First-principles data

MACE-MPA-0+D3(BJ) (machine-learned potential) predicts that ordered Ga0.5Al0.5BAs2 (#38) has a mean atomic volume of 18 A^3/atom. BLYP gives B2 NiMn (Pm-3m) (+4.5% uniaxial strain along [001], other dimensions held) an electronic DOS in a window of about ±0.2 eV centered on the Fermi energy of 0.732 states/eV per atom, an average band velocity magnitude at E_F of 3.440 10⁵ m/s, a near-E_F spin polarization of -59.02 %, a largest local spin magnetic moment μ_spin of 3.596 μB, a strain energy of 8.636 meV/atom and a uniaxial stress (tension positive) of 4.985 GPa. r²SCAN0 gives Be2 S1 Se4 Zn3 (#160) (under 4 GPa) a calculated minimum direct band gap of 4.284 eV. PBEsol predicts that HfTaCu (P4/mmm) has a ΔH_f of 0.0 eV/atom. PBEsol predicts that ordered Cd0.25Hg0.25Zn0.5Te (#8) (remark: without LO-TO splitting) has an ω_max(Γ) of 180 cm⁻¹. PET-OMat-S (machine-learned potential) predicts that V2Se5 (C2/c) has a mean atomic volume of 21 A^3/atom. WC predicts that N2 Na1 Ta1 (#166) (under 10 GPa) has a calculated bandgap of 1.2 eV. HSE06 predicts that Al6 Fe3 Hf1 Ti2 (#44) has a calculated minimum direct band gap of 0.980 eV.